Simulation summary

crystal	case	method	remark	segregation energy relative to a substitutional site in bulk NiAl (negative = favorable segregation) [eV]
substitutional Mo on the Ni site at the Σ3 (112)[1-10] symmetric tilt grain boundary of CsCl-type NiAl	substitutional at the most open Ni site, one solute per 0.80 nm²	r2SCAN	not checked against measurements	-0.32